Calculated properties

Crystal & Symmetry & Case & Method & Result & lab value \\
\hline
orthorhombic Mo2C & - & (010) face, 12.1 Å thick & PBE & work function Φ 4.13 eV & Mo2C (phase not stated): work function = 4.74 eV \\
ordered Ge0.75Si0.25O2 & R-3 & Al substitutional on Ge (AlGe), sublattice concentration 1/6 & r2SCAN & total spin moment m_s of the cell 0.999 μB; largest local spin magnetic moment μ_spin 0.097 μB & - \\
Mg2Cu2SnSb & Pmn2_1 & - & r2SCAN & volume per atom 19.6 A^3/atom & - \\
Fe2PtPd & Pmmm & (110) surface, 4.3 Å film & PBEsol & work function Φ 4.96 eV & - \\